First-principles data

Crystal; Symmetry; Case; Theory; Remark; Result
zircon (ZrSiO4); -; Be_Zr; r2SCAN; -; "beryllium Bader net charge at a total defect charge of +2 1.78 e; beryllium Bader net charge at a total defect charge of -2 1.78 e"
HfZrO4; P-1; Be on Hf's site, an ordered alloy; r2SCAN; this charge state isn't settled; "beryllium Bader net charge at a total defect charge of +2 1.77 e; beryllium Bader net charge at a total defect charge of +1 1.77 e; beryllium Bader net charge at a total defect charge of -2 1.76 e"